First-principles data

Calculations on V2FeNiIr2Al2 (space group P-4m2) with r2SCAN meta-GGA yield a net magnetization of 0.21 T and an electron spin polarisation at εF of 6 %.
With r²SCAN+U+rVV10, we obtain for WRb2Br2F4 (space group I4/mmm) a convex hull distance ΔE_hull of 14 meV per atom and a density of 4.78 g/cm^3.